r2SCAN+rVV10 predicts that In adatom on a free-standing h-BN monolayer with a 21.8° 5-7 grain boundary with B-B bonds (landing site when arriving from above, periodic 96-atom sheet) (remark: the cell has a second, opposite boundary) has a top filled electronic level, measured from the vacuum level on the side where the atom sits of -3.34 eV and an absolute LUMO level on the vacuum scale, atom side of -2.36 eV. scalar-relativistic MP2 predicts that an isolated pair of neutral Zn and Ga atoms (lowest electronic state found, classical scattering by the repulsive part of the potential, by centre-of-mass energy) (remark: not checked against measurements) has a momentum-transfer cross section at 100 eV of 3.61 Å². HISS gives a near-interface N dangling bond back-bonded to three Ga for Si3N4 on polar GaN faces (0.8 Å into the GaN from interface 2, the N face, (000-1), of GaN against Si3N4, total charge 0, reaction: N-H + H′2 → N-H′ + HH′) (remark: one path at one site in one model; more than one step, with one saddle converged; not checked against measurements) an energy at the top of the reaction barrier, taking the isolated uncharged passivated site plus H2 in vacuum as zero of 2.34 eV. HSE06 on r2SCAN geometries gives an O atom (bonded to 1 In, 1 Ga and 1 Zn; to 2 In, 1 Ga and 1 Zn without the defect; 2.62 Å from the defect) at an O vacancy holding one H (charge -1; as H on metal; the missing O was bonded to 1 In, 1 Ga and 1 Zn; nearest metals In at 2.2 Å, In at 2.6 Å, Ga at 3.3 Å, Zn at 3.6 Å and Ga at 3.8 Å) in amorphous indium gallium zinc oxide with an atomic ratio of In:Ga:Zn = 2:1:1 (remark: such values missed their lab check; a learned potential made the glass; it may ionize in a larger cell; metals trap two of the electrons, and in HSE06 such forms are almost never as stable as charge +1; includes a lasting rearrangement of the glass) a C_Q(¹⁷O) of 6.41 MHz.